Task: estimate the scalar-relativistic Hartree-Fock result for the isolated neutral Lu–Au diatomic system (collision treated classically, repulsive wall only, lowest state found, as a function of relative translational energy) (remark: not checked against measurements).
Answer: momentum-transfer cross section at 100 eV 5.41 Å², momentum-transfer cross section at 300 eV 3.58 Å², momentum-transfer cross section at 1000 eV 2.16 Å² and momentum-transfer cross section at 3000 eV 1.28 Å²

Task: estimate the scalar-relativistic PBE0 result for an isolated pair of neutral Kr and Tl atoms (lowest electronic state found, classical scattering by the repulsive part of the potential, by centre-of-mass energy) (remark: not checked against measurements).
Answer: momentum-transfer cross section at 100 eV 5.48 Å², momentum-transfer cross section at 300 eV 3.46 Å², momentum-transfer cross section at 1000 eV 1.97 Å² and momentum-transfer cross section at 3000 eV 1.07 Å²

Task: estimate the scalar-relativistic ωB97M-V result for the isolated neutral S–Ge diatomic system (collision treated classically, repulsive wall only, lowest state found, as a function of relative translational energy) (remark: not checked against measurements).
Answer: momentum-transfer cross section at 100 eV 3.36 Å², momentum-transfer cross section at 300 eV 1.95 Å², momentum-transfer cross section at 1000 eV 1.01 Å² and momentum-transfer cross section at 3000 eV 0.476 Å²

Task: estimate the scalar-relativistic ωB97M-V result for the isolated neutral Lu–Bi diatomic system (collision treated classically, repulsive wall only, lowest state found, as a function of relative translational energy) (remark: not checked against measurements).
Answer: momentum-transfer cross section at 100 eV 6.03 Å², momentum-transfer cross section at 300 eV 3.90 Å², momentum-transfer cross section at 1000 eV 2.27 Å² and momentum-transfer cross section at 3000 eV 1.32 Å²

Task: estimate the scalar-relativistic r²SCAN result for the isolated neutral Li–Cu diatomic system (collision treated classically, repulsive wall only, lowest state found, as a function of relative translational energy) (remark: not checked against measurements).
Answer: momentum-transfer cross section at 100 eV 1.48 Å², momentum-transfer cross section at 300 eV 0.755 Å², momentum-transfer cross section at 1000 eV 0.307 Å² and momentum-transfer cross section at 3000 eV 0.119 Å²

Q: What does scalar-relativistic ωB97M-V give for the isolated neutral Cu–Pt diatomic system (collision treated classically, repulsive wall only, lowest state found, as a function of relative translational energy) (remark: not checked against measurements)?
A: The momentum-transfer cross section at 100 eV is 4.38 Å², the momentum-transfer cross section at 300 eV is 2.84 Å², the momentum-transfer cross section at 1000 eV is 1.63 Å² and the momentum-transfer cross section at 3000 eV is 0.923 Å².

Q: What does scalar-relativistic CCSD(T) give for the isolated neutral Fe–La diatomic system (collision treated classically, repulsive wall only, lowest state found, as a function of relative translational energy) (remark: not checked against measurements; less sure, as one determinant describes the pair poorly)?
A: The momentum-transfer cross section at 100 eV is 4.01 Å², the momentum-transfer cross section at 300 eV is 2.66 Å² and the momentum-transfer cross section at 1000 eV is 1.52 Å².

Task: estimate the scalar-relativistic CCSD(T) result for the isolated neutral Ar–K diatomic system (collision treated classically, repulsive wall only, lowest state found, as a function of relative translational energy) (remark: not checked against measurements).
Answer: momentum-transfer cross section at 100 eV 3.83 Å², momentum-transfer cross section at 300 eV 2.08 Å², momentum-transfer cross section at 1000 eV 0.919 Å² and momentum-transfer cross section at 3000 eV 0.395 Å²